First-principles data

Crystal	Case	Functional	Remark	Shift of the vacuum level by the adsorbate (relative to the adsorbate-free surface) [eV]
hydroxylated anatase TiO2(001), with 4.7 terminal OH per nm²	intact adsorbed ClF3, coverage 0.78 per nm²	r2SCAN on r2SCAN+rVV10 geometries	the real surface's full reconstruction is left out; partly dissociated, with a bond stretched by over 18%	0.13